DFT results

| Crystal | Method | Remark | Thermochemical threshold E_th(0 K) [eV] |
|---|---|---|---|
| production of NH2⁻ plus SiF(NH2)2 by dissociative attachment of a free electron to vapor-phase SiF(NH2)3 | PBE0-D3(BJ)//ωB97X-D3(BJ) | not checked against measurements | 4.15 |